When one N2 molecule in densified amorphous SiO2 is calculated with transition-state theory on r2SCAN on r2SCAN+rVV10 geometries (remark: not checked against measurements; the glass is a bond-switching model; uncertain by an order of magnitude or more; a real film may be far more permeable), the 5-cell median of log₁₀ permeability at 25 °C in the dilute limit, with permeability in mol·m/(m²·s·Pa) is -56.3, the 5-cell median of log₁₀ permeability at 200 °C in the dilute limit, with permeability in mol·m/(m²·s·Pa) is -41.2, the 5-cell median of log₁₀ permeability at 400 °C in the dilute limit, with permeability in mol·m/(m²·s·Pa) is -33.5 and the 5-cell median of log₁₀ permeability at 900 °C in the dilute limit, with permeability in mol·m/(m²·s·Pa) is -25.7. When Cr substituting for Zn in zinc-blende ZnSe (#216) is calculated with DFT-r2SCAN, the nearest-neighbour Cr–Se distance, charge state -1 is 2.53 Å and the chromium displacement from the lattice site in the -1 charge state is 0.01 Å. When the hydrogen adatom on the TiSi (210) facet terminated by Si (axis convention b < c < a) is calculated with rev-vdW-DF2, the q_ads (Bader) is -0.61 e, the adsorption-induced work function shift Δφ for a surface area of 0.97 nm² per adsorbate is -0.08 eV and the top harmonic vibrational frequency of the adsorbed species is 1201 1/cm. When the reaction Al* + H(Me2amd)(g) → Al(Me2amd)* + H* (on O) (Me2amd = N,N'-dimethylacetamidinate) at a top Al atom (originally bonded to 3 O) on clean a-Al₂O₃ (cell area 1.11 nm²) is calculated with RPBE//r2SCAN+rVV10 (remark: not checked against measurements; one patch of a glass that a learned potential made), the energy change on ligand uptake is -2.11 eV.